Computed values

At the DFT-PBEsol level, Co₇Ru (space group Im3̄m) shows a calculated Eg of 0.00 eV. According to MACE-MPA-0 (machine-learned potential), elemental iron (space group Im3̄m) (-0.8% (001) biaxial strain) has an E_strained − E_unstrained of 1.324 meV per atom and an average in-plane stress (tensile positive) of -2.221 GPa. At the RPBE level, Cd₂PbS₃ (space group Cc) (uniaxial strain ∥ [010]: -2.4%) shows a mh* (harmonic average over directions) of 1.224 m₀. At the DFT-PBE level, a 2D form of CNb₂S₂ (uniaxially strained by +2% along a shortest lattice vector) shows a vacuum work function of 5.58 eV. At the PET-MAD-S 1.6 (machine-learned potential) level, Cd₅HgS₃Te₃ (space group P3m1) (remark: without LO-TO splitting) shows a highest phonon wavenumber at q = 0 (without LO–TO splitting) of 273 cm-1. At the DFT-PBEsol level, hexagonal germanium(IV) oxide (uniaxial strain ∥ [11̄00]: +1.5%) shows a conduction-band effective mass of 0.40 m₀. At the DFT-PBEsol level, a sheet of Hf2Zr2Se4Te3S (-1% uniaxial strain along a shortest lattice vector) (remark: doubtful) shows a vacuum work function of 5.00 eV. At the PET-OMat-S (machine-learned potential) level, BrIn₂Ni₃P (space group R3m) shows an atomic volume of 17.2 Å3/atom. According to DFT-r2SCAN, CdTe5 (space group Pmna) (remark: doubtful: it includes the strain energy of another functional's geometry) has a ΔEf of 0.10 eV/atom. In the lab, MnS2 (pyrite, Pa-3) shows an ordered moment of 5 μB (for Mn). At the RPBE level, manganese disulphide (space group Pa3̄) shows a DOS within ~0.4 eV of EF of 0.489 states/eV per atom, a spin polarization near the Fermi level of -94.81 % and a largest single-site spin moment (m_max) of 1.088 μ_B. According to DFT-HSE06, a 2D form of HfSe₂Te₂V has a total magnetic moment per atom of 0.30 μB per atom. According to DFT-PBEsol, lithium metaborate (space group P2₁/c) has a lowest q = 0 optical phonon frequency ν_opt (minus sign if imaginary) of 100.8 cm-1, an ε∞ (isotropic average) of 2.654 and a polarization-averaged long-wavelength refractive index of 1.629. According to DFT-PBE, Nb₂O₆PbSr (space group P4/mmm) has an atomic volume of 13.5 Å3/atom. In experiments on NaBr (Fm-3m), the electronic permittivity is 2.64 and the refractive index is 1.609 (at 5000 nm). According to AM05, NaCl-type sodium bromide has an ε∞ (isotropic average) of 2.837, a polarization-averaged long-wavelength refractive index of 1.684 and a birefringence (ne − no) of 0.000. At the DFT-PBE level, a 2D form of MoSSe (uniaxial strain of +1.5% in the sheet plane, transverse to the shortest primitive vector, no Poisson relaxation) shows a mh* (harmonic average over directions) of 3.394 m₀, an E_strained − E_unstrained of 2.407 meV per atom and a σ2D (uniaxial, tensile positive) of 1.721 N/m. At the GW (G0W0@PBEsol) level, rock-salt CsF (space group Fm-3m) (+3% biaxial strain in the (001) plane) shows a calculated min. direct gap of 8.470 eV.